ZrIrRhIn in I-4m2, #119, neutral V_Ir defect, pure-element reservoirs, 32-atom supercell; r²SCAN; formation energy: 1.84 eV
NbVO5(010) surface in P2_1/m, #11, film 7.4 angstroms in thickness; r²SCAN+D3(BJ); calculated smallest direct gap: 2.252 eV
TiPtAu(110) surface in I4mm, #107, film 4.7 angstroms in thickness; HSE06; calculated band gap: 0.00 eV
Ta2Nb2AsP7 in P1, #1; LDA (remark: doubtful: it includes the strain energy of another functional's geometry); energy of mixing from TaNbAs4 and TaNbP4 in the Cm structure: 7.668 meV/atom
AuAgIn2Te4 in Fmm2; MS-PBEl; volume: 33.6 Å³ per atom
RhPd3As8(0001) surface in R-3, #148, film 6.9 angstroms in thickness; LDA; calculated band gap: 0.00 eV
Fe5Pt2PdNi2(110) surface in Pmmm, #47, film 8.5 angstroms in thickness; HSE12s (remark: doubtful: the cells may be in different spin or electronic states, so their differences needn't come from the stated change); net magnetic moment: 1.94 μB per atom
SrPtCuAl5(010) surface in Imm2, #44, film 14.6 angstroms in thickness; PBEsol; surface energy: 1.34 J/m²
Hf2RuZn in P4/mmm, #123; LDA; density of states within about 0.4 eV of the Fermi level: 0.499 states/eV per atom
Ba2La2ZnW2O12 in R-3, #148, Ta_W defect, 1 in every 4 substituted; HSE06 (remark: doubtful: it includes the strain energy of another functional's geometry); substitution energy: 0.32 eV
NbCo5(100) surface in Cmmm, #65, film 7.1 angstroms in thickness; SCAN+rVV10; work function: 4.39 eV
In10N2As5PSb2 in Pm, #6; PET-OMAD-S (machine-learned potential); formation energy: 0.03 eV per atom